DFT results

We ran HSE06-D3(BJ)//r²SCAN+rVV10 on the etch step (*O)3SiF + HF(g) → (*O)2SiF2 + *OH (HF breaking the Si-O back bond, with a neighbouring group of the surface as the proton's relay) on amorphous SiO2 with 1.4 free OH per nm² (at the Si that starts bonded to F at 1.58, O at 1.62, O at 1.64 and O at 1.66 Å, whose 1.62 Å bond breaks, 1.45 nm² cell) (remark: not checked against measurements; one patch of a glass that a learned potential made; one site of one small amorphous model; the surface is metastable, as it has a lower form) and found that its adsorption energy E<sub>ads</sub> before reaction (negative = exothermic) is -0.38 eV and its reaction energy ΔE<sub>r</sub> (product relative to isolated reactants) is -1.14 eV. When the reaction SiH3CH3(g) → SiH2CH3* + H* (dissociative adsorption) at the two atoms of one dimer (bare Si and bare Si) on clean Si(001)-(2×1) under +1.5% biaxial strain (2.44 nm² cell) is calculated with rev-vdW-DF2//r²SCAN+rVV10 (remark: not checked against measurements), the E<sub>ads</sub> before reaction (negative = bound) is -0.52 eV and the ΔE<sub>rxn</sub> from the separated reactants to the product is -2.15 eV.